DFT results

* a-InGaZnO4 at a low density of 4.75 g/cm³, O atom (of a hydroxyl; neighbours Zn at 2.02 Å (which has 4 O), Zn at 2.16 Å (5 O), In at 2.31 Å (3 O); H at 0.966 Å; 0.97 Å from the defect) at interstitial H (charge -1; as a hydroxyl; nearest metals Zn at 2.6 Å, Zn at 2.6 Å, In at 2.7 Å, Ga at 2.8 Å and Ga at 3.1 Å): r2SCAN (remark: such values missed their lab check; a learned potential made the glass; metals trap two of the electrons, and in HSE06 such forms are almost never as stable as charge +1) NQCC C_Q for ¹⁷O -6.62 MHz, electric field gradient asymmetry parameter 0.71